HISS predicts that the vanadium iron molybdenum boride VFeMo₆B₈ in Cm (remark: doubtful: it includes the strain energy of another functional's geometry) has an energy of mixing from VMo3B4 and FeMo3B4 in the Pm structure of -5.498 meV/atom.